GaP in P42/mnm / PBEsol on HSE06 bands + spin-orbit coupling (remark: doubtful) / hole mobility at 300 K (along c): 127.7 cm²/(V s); vs measured: GaP (sphalerite, F-43m): hole mobility 150 cm²/(V s) (293 K)